First-principles data

## ilmenite-type MnO3Sn, (0001) biaxial strain, ε = -2.25%
DFT-LDA results
maximum spin magnetic moment on a single atom: 4.715 μ_B

## AgCl6Cs2Sb (P4/mmm), P4/mmm ordering, 33% unlike pairs
LAK results
theoretical band-gap energy: 0.00 eV

## Mg3MnO4 (Pm-3m), (001) biaxial strain, ε = +1%
DFT (PBEsol) results
electron band mass: 0.33 mₑ

## CoNi3Si8 (Pm-3m)
DFT (PBE) results
E_f: -0.41 eV atom⁻¹

## Ir2Pd (I4/mmm), -1% uniaxial deformation along [001]
DFT (PBE) results
lattice parameter along the a axis: 2.764 Å
c lattice constant: 11.57 Å
theoretical density: 18.44 g cm⁻³
nearest-neighbor distance averaged over all atoms: 2.692 Å
minimum first-shell distance around Ir: 2.656 Å
longest Ir–neighbour distance in the first coordination sphere: 2.792 Å

## CoAg3 (P-6m2), +2% biaxial strain in the (0001) plane
RPBE results
net magnetic moment μ: 0.46 Bohr magnetons per atom

## AlGa2N6Sc3 (Cm), (100) biaxial strain, ε = +1.6%
DFT (PBEsol) results
electron band mass: 0.30 mₑ

## ZrS2, sheet
PBE+SOC results
ionization energy: 6.33 eV